Simulation summary

Formula & Symmetry & Method & Density [g/cm³] & Energy above competing phases [meV/atom] \\
\hline
VPdF$_{6}$ & P2/m & r2SCAN+U & 3.73 & 82 \\